- S4Sc2Zn thiospinel: r²SCAN κ_L along the highest-κ direction at 300 K (r2SCAN, BTE) 8.98 W/m·K
- cubic AlOY3 [Pm-3m]: r²SCAN G 54 GPa, Young's modulus 136 GPa
- tetragonal GePd2 [I4/mmm]: isotropic Eliashberg theory in r2SCAN T_c (iso. Eliashberg, r2SCAN, incl. any SOC correction) 0.0 K
- tetragonal Ga4S [I4/m]: r2SCAN+rVV10 cell volume per atom 18 Å³ per atom